## Sr2Au2Sb [P4/mbm]
hybrid DFT (HSE06) results
remark: doubtful: it includes the strain energy of another functional's geometry
formation energy: -0.76 eV per atom

## CrMo2Co5 [Cmmm]
DFT-PBEsol results
formation energy: 0.00 eV per atom

## MgYPt4Al2 [R-3m]
DFT-PBEsol results
formation energy: -0.99 eV per atom

## YScCu [I4mm]
SOGGA results
remark: doubtful: it includes the strain energy of another functional's geometry
formation energy: -0.08 eV per atom